DFT results

| Crystal | Symmetry | Method | Bulk modulus [GPa] | experiment |
|---|---|---|---|---|
| MnTa2Te4 | C2/m, #12 | r2SCAN | 64 | - |
| NbWO4 | Cmmm, #65 | r2SCAN+U | 231 | - |
| Zr2Ta3Ge4 | P21/c | r2SCAN | 174 | - |
| Ba3LaInS6 | R-3c | r2SCAN+rVV10 | 53 | - |
| ZrCrSi2 | Pbam, #55 | r2SCAN | 136 | - |
| MgFeAlO4 | P4_122, #91 | r2SCAN+U | 186 | - |
| Hf2AlGe3 | Amm2, #38 | r2SCAN | 121 | - |
| ordered Mg0.5Hg0.5S | R3m, #160 | r2SCAN | 59 | - |
| MnTeSe4 | C2/m | r2SCAN+rVV10 | 33 | - |
| LiBa2AlS4 | P2_1/m, #11 | r2SCAN+rVV10 | 48 | - |
| Sc4PdPt2Au | R-3m, #166 | r2SCAN | 133 | - |
| CaPd4Ge2 | P4_2/mnm, #136 | r2SCAN | 129 | - |
| Ti2V4Al3 | C2/m | r2SCAN | 120 | - |
| WNi5Zn4 | P4/mmm, #123 | r2SCAN | 188 | - |
| CdS | R3m | r2SCAN+rVV10 | 63 | CdS (hexagonal, P63mc): bulk modulus 61.4 GPa (single crystal, 293 K, Reuss value from single-crystal elastic constants) |
| Y2CuAuO4 | P-6m2, #187 | r2SCAN | 126 | - |